Computed values

Compound  Space group  Case  Method  Remark  Defect formation energy [eV]
Hf2O6Th  P-31m  neutral Li interstitial defect, 27-atom cell, chemical potentials of the pure elements  AM05  doubtful: it includes the strain energy of another functional's geometry  0.78
MoTe2 (molybdenum ditelluride)  -  neutral Te monovacancy in a sheet, 36-atom cell, Te-rich growth conditions  LDA  -  2.63
Cd4Mg2S5Te  P3m1  neutral Cd antisite on the Te site, 48-atom cell, chemical potentials of the pure elements  SevenNet-l3i5 (machine-learned potential)  -  2.62
CoNiSi4  R-3m  neutral Co vacancy, 24-atom cell, from the pure elements  MACE-MPA-0 (machine-learned potential)  -  2.93
MgO6Zn5  Cm  neutral O monovacancy (site 6 of 6), 36-atom cell, chemical potentials of the pure elements  PW91  doubtful: it includes the strain energy of another functional's geometry  4.14
CoNi3Si8  Pmmm  neutral Ni monovacancy (site 1 of 2), 24-atom cell, chemical potentials of the pure elements  SevenNet-l3i5 (machine-learned potential)  -  1.43
MgZnO2  Pmn21  neutral Mg vacancy, under +0.8% of biaxial strain in the (001) plane ({0001} on the underlying hexagonal axes), 32-atom cell, from the pure elements  PBE  -  8.08
CoFe4Ni2Pd  Amm2  neutral Fe antisite on the Pd site, 32-atom cell, chemical potentials of the pure elements  vdW-DF  doubtful: it includes the strain energy of another functional's geometry  -0.24
beta-tin Si  I41/amd  neutral Si interstitial, 32-atom cell, from the pure elements  PBE+D3(BJ)  doubtful: it includes the strain energy of another functional's geometry  1.38
KP2S7Sb  C2  neutral P monovacancy, 33-atom cell, chemical potentials of the pure elements  AM05  doubtful: it includes the strain energy of another functional's geometry  2.11
Ba2CoO4  Pnma  neutral interstitial O, 28-atom cell, chemical potentials of the pure elements  r2SCAN  not the ground state  0.68
anatase-type iridium oxide  -  neutral N interstitial defect, 30-atom cell, O-rich growth conditions  MACE-MPA-0 (machine-learned potential)  -  1.91
AlAs3In3P  P3m1  neutral Al antisite on the P site, 32-atom cell, chemical potentials of the pure elements  PBEsol  doubtful  2.68
NaAlSi  P4/nmm  neutral Na-on-Al antisite, 24-atom cell, from the pure elements  rSCAN  doubtful: it includes the strain energy of another functional's geometry  1.65
C3Ta2Zr  P-3m1  neutral Ta antisite on the Zr site, 24-atom cell, chemical potentials of the pure elements  RPBE  doubtful: it includes the strain energy of another functional's geometry  0.59
α-Si3N4  P31c  neutral N vacancy (site 1 of 4), 28-atom cell, N-rich  PBEsol  doubtful  5.50
Hf3InN4  Pm-3m  neutral N monovacancy (next to 6 Hf), 32-atom cell, chemical potentials of the pure elements  PET-OMat-S (machine-learned potential)  -  3.69
SSeW  -  neutral S antisite on the W site in a sheet, 36-atom cell, chemical potentials of the pure elements  PBE  doubtful: it includes the strain energy of another functional's geometry  5.34
Ga2NP  P3m1  neutral P monovacancy (site 2 of 3), 36-atom cell, chemical potentials of the pure elements  PET-OMat-S (machine-learned potential)  -  1.25
YC6  P63/mmc  neutral C interstitial, 42-atom cell, C-rich  PBE  doubtful: it includes the strain energy of another functional's geometry  2.55
CMoNTi  P3m1  neutral C antisite on the N site (next to 6 Mo), 32-atom cell, chemical potentials of the pure elements  PBEsol  -  1.23
M'-YTaO4  P2/c  neutral Ta vacancy, 24-atom cell, from the pure elements  PET-OMat-S (machine-learned potential)  -  17.07
AlGaN4ScY  Pm  neutral Y antisite on the Sc site, 32-atom cell, chemical potentials of the pure elements  WC  doubtful: it includes the strain energy of another functional's geometry  0.51
HfTiO4 (hafnium titanate)  P21  neutral interstitial O, 24-atom cell, chemical potentials of the pure elements  PBE  doubtful: it includes the strain energy of another functional's geometry  2.08
MgO5Zn4  Cm  neutral O monovacancy (site 3 of 5), 30-atom cell, chemical potentials of the pure elements  SevenNet-l3i5 (machine-learned potential)  -  4.01
GeSi9Sn2  P31m  neutral Si monovacancy (next to 1 Ge, 1 Si and 2 Sn), 36-atom cell, chemical potentials of the pure elements  r2SCAN  doubtful  1.79
Al9Nb2Ta  Immm  neutral Al monovacancy (site 4 of 4), 36-atom cell, chemical potentials of the pure elements  PBEsol  -  2.30
B2Ru2Th  Fddd  neutral Th monovacancy, 30-atom cell, chemical potentials of the pure elements  r2SCAN  -  4.25
As2Ga3InSb2  Amm2  neutral Sb antisite on the As site, 32-atom cell, chemical potentials of the pure elements  PBE  -  0.27
N3Nb2Ta  P-6m2  neutral Ta monovacancy, 24-atom cell, chemical potentials of the pure elements  LDA  -  4.22
InGa7As8  P1  neutral Ga vacancy (site 7 of 7), 32-atom cell, from the pure elements  PBE+rVV10L  doubtful: it includes the strain energy of another functional's geometry  2.52
Sn2Si4CGe5  P1  neutral Ge vacancy (site 2 of 5), 24-atom cell, from the pure elements  PBE  doubtful  1.20